Simulation summary

HfZrO4 (space group Pban)
functional: HSE06
computed widest gap near the Fermi level: 5.917 eV
computed gap between filled and empty levels: 5.917 eV